optB88-vdW//rev-vdW-DF2 gives the dissociation of Ru(cyclo[CCHCHCHCHCH])* into Ru* and cyclo[CCHCHCHCHCH]* on the Al-terminated RuAl(100) surface (remark: this method puts whole depositions too far uphill) an energy of reaction with all species adsorbed separately of 0.59 eV.

GGA-PBEsol predicts that rutile TiO2 with 4 Al_Ti and 2 V_O per 12-f.u. cell (lowest arrangement found, stress-free, space group Pmma) (remark: not checked against measurements) has a softest optical mode frequency at Γ (34 atoms per cell, LO-TO splitting not included) of 115 cm^-1 and a highest zone-centre optical phonon frequency in the 34-atom cell without LO-TO splitting of 826 cm^-1.

PBE0-D3(BJ)/SMD//B3LYP-D4 with no outer waters and a literature proton hydration energy predicts that the loss of H⁺ from C3H4N2 to give C3H3N2⁻ in water (ligand, in any protonation state: pyrazole) (remark: the same calculation in ωB97M-V/SMD missed its lab check; the method's mean absolute error on like measurements is 3.8 log units) has an acid dissociation exponent at 25 °C of 21.3.

r²SCAN gives an O atom (bonded to 1 In and 3 Ga; 2.63 Å from the defect) (the higher in shift of 2 such) at interstitial H (charge +1; as a hydroxyl; nearest metals Ga at 2.3 Å, In at 2.6 Å, Ga at 2.6 Å, Zn at 2.7 Å and Ga at 2.9 Å) in amorphous InGaZnO4 (remark: not checked against measurements; a learned potential made the glass; without the cell's charged background, about 0.2 eV higher per unit of positive charge; with the core hole its sign may differ) an O 1s binding energy shift in the initial-state approximation, relative to the O mean in the pristine film of 0.35 eV and an initial-state O 1s core-level shift (CLS) from the same atom's binding energy in the pristine structure of 0.01 eV.

transition-state theory on rev-vdW-DF2//r2SCAN+rVV10 gives WCl5 adsorbed on a full inhibitor layer of bis(dimethylamino)dimethylsilane (bound by SiMe2(NMe2)2 → SiC4H12N* + C2H6N*; 1.1 per nm²) on bare TiN(100) (1.78 nm² cell, gas at 10 Pa) (remark: not checked against measurements; its electronic state is in doubt; with estimated vibrations) a log10(equilibrium coverage) of the molecularly adsorbed species at 400 °C, as a fraction of sites and with reactions neglected of 0.0.

HSE06 at r2SCAN's lattice gives a complex of C at the Si position and P at the Si position in beta-Si3N4 (charge 0, C1 symmetry, local vibrational mode: the 3rd highest of 4, mostly of atoms other than the defect's P and C, in a phonon gap) (remark: its lab check passed, but had no case like this) a harm. freq. of 821 cm^-1.

RPBE + Boltzmann transport gives Ti2PbC MAX phase (remark: the same calculation in r2SCAN missed its lab check) an electron-phonon resistivity at 373 K along [100] of 20.6 uOhm cm, a ρ_c(373 K), phonon-limited of 88.7 uOhm cm and an average electrical resistivity over crystal directions at 373 K, phonon scattering only of 27.7 uOhm cm.

transition-state theory on r2SCAN+rVV10 gives the etch step F2(g) → F (on a further Si) + F (on the site's own Si and its neighbour Ge), with the surface's Si-Ge parted (the first reaction of F2 near the Si-Si back bond of (*Ge)(*GeF)(*Si)SiF) on F-terminated Si0.5Ge0.5(100)-(2×1) with one F per dimer atom (at a site with one Si that starts bonded to F at 1.59, Si at 2.35, Ge at 2.39 and Ge at 2.47 Å, 1.22 nm² cell) (remark: this method missed its lab check on barriers; another bond may react more easily; one random arrangement of the alloy; the saddle may be that of another motion) a log10 of the forward rate per vacant site (s⁻¹) from the gas at a reactant partial pressure of 1 Torr and 250 °C of 4.9 and a log10 of the forward rate per vacant site (s⁻¹) from the gas at a reactant partial pressure of 1 Torr and 600 °C of 4.6.

LAK + Boltzmann transport with a constant relaxation time predicts that YZnSn2 (space group P4/nmm, tetragonal) (DFT-r2SCAN optimised crystal structure) (remark: the same calculation in r2SCAN missed its lab check on Hall coefficients for a constant mean free path) has an ordinary Hall coefficient for B ∥ a and ω_cτ ≪ 1 at 295 K (R_H < 0 for electrons) of 1.07 ×10⁻¹⁰ m³/C, an ordinary weak-field Hall coefficient at 295 K with the field along the c axis (negative for electron-like carriers) of 1.11 ×10⁻¹⁰ m³/C and an ordinary R_H at 295 K (low-field limit, directional average, negative if electron-like) of 1.08 ×10⁻¹⁰ m³/C.

ωB97M-V/SMD//B3LYP-D4 predicts that the cleavage of the Si–Si bond in the Si cluster model SiH2(OH)-SiH(SiH3)2 by aqueous F⁻ (extra explicit waters: 3, etchant: 1 M, mechanism: associative) (remark: this method missed its lab check) has an E_el(reactant complex) − E_el(separated reactants) of -48.1 kJ/mol, a ΔE‡_el (separated reactants → TS1, Si-F bond formation) of -37.1 kJ/mol, an electronic energy of INT1 (adduct) relative to the isolated reactants of -44.5 kJ/mol, a ΔE_el(TS2, Si–Si cleavage) vs. separated reactants of -43.3 kJ/mol, an electronic energy of IM2 (bond cleaved, new group attached to the centre) with respect to the isolated reactants of -52.5 kJ/mol and a ΔE(TS3, H transfer) relative to isolated reactants of -29.4 kJ/mol.

transition-state theory on r2SCAN+rVV10 gives the reaction [C2H5O]* + Mo(CO)6 → [C2H5O]Mo(CO)5* + CO at a full inhibitor layer of ethanol (bound by EtOH + OH* → C2H5O* + H2O; 5.4 per nm²), less one molecule per cell, on amorphous Al2O3 with 7.2 OH per 100 Å² of surface (lateral cell area 1.11 nm², under 10 Pa of gas) (remark: not checked against measurements; one patch of a glass that a learned potential made; the slab has a lower form; with estimated vibrations) an E_a(from adsorbed state, 250 °C) in the Arrhenius rate law of 1.83 eV, a log10 A (s⁻¹), reaction from the adsorbed state, 250 °C of 13.1, a log10 of the forward rate constant from the adsorbed state (s⁻¹) at 250 °C of -4.5, a log10 of the backward rate constant (s⁻¹) at 250 °C of 7.3 and a log10 of the reactive sticking probability at 250 °C of -15.6.

HSE06 predicts that interstitial O in amorphous In-Ga-Zn-O with an In:Ga:Zn atomic ratio of 2:3:1 (where the defect of charge 0 is a peroxide species, first O coordinated to Ga at 1.94 Å and In at 2.12 Å, second to Ga at 2.00 Å and In at 2.61 Å, E_F at the bottom of the conduction band, with respect to 1/2 O2) (remark: a learned potential made the glass; not checked against measurements, and a related check on crystals missed; one site in one model; includes a lasting rearrangement of the glass) has a formation energy in charge state -2 of -1.80 eV.

GGA-PBEsol gives a perovskite CaTiO3 supercell of 8 formula units with 1 Ti replaced by Ga and 1 H added interstitially (stress-free P1 cell, most stable ordering found, pseudocubic frame with a ≤ b ≤ c) (remark: not checked against measurements) a lattice constant a of 3.806 Å, a lattice parameter b of 3.814 Å, a cell length c of 3.822 Å, a formula-unit volume of 55.46 Å^3, an average bond angle at the anions bridging octahedra of 152.8 ° and a maximum deviation of the cell angles from 90° of 1.4 °.

optB88-vdW//rev-vdW-DF2 gives the reaction CH2NH2* → CH2NH* + H* on Al-terminated Al3Ta(110) (remark: not checked against measurements) an energy of reaction with all species adsorbed separately of 0.56 eV.

rev-vdW-DF2//r2SCAN+rVV10 predicts that the reaction Al* + F* + Hhfac(g) → Al(hfac)* + HF(g) at a top Al atom (originally bonded to 5 F) on α-AlF3(01-12), five-coordinated site (lateral cell area of 1.92 nm²) (remark: not checked against measurements) has a reaction energy of the ligand uptake step of -0.86 eV.

PBEsol + Boltzmann transport with a constant mean free path gives YRh3B2 (space group P6/mmm, hexagonal) (DFT-r2SCAN optimised crystal structure) (remark: not checked against measurements) a three-axis-averaged transverse orbital Δρ/ρ(0) at Bℓ = 100 T nm (ℓ the mean free path) of 1.3 %, a three-axis-averaged transverse orbital Δρ/ρ(0) at Bℓ = 1000 T nm (ℓ the mean free path) of 47 %, an orbital magnetoresistance with field parallel to current (average of three axes, B times mean free path = 100 T nm) of 0.54 % and an orbital magnetoresistance with field parallel to current (average of three axes, B times mean free path = 1000 T nm) of 14 %.